We ran r2SCAN+U on Zn2CrSbO6 (space group P21/m) and found that its average volume per atom is 10.2 Å^3/atom.